Cl5 Co1 F1 Sn1 (P1, #1) by r²SCAN -> atomic volume 21.5 Å3/atom
Mo4 N3 (I4/mmm, #139) by HSE06 -> atomic volume 10.7 Å3/atom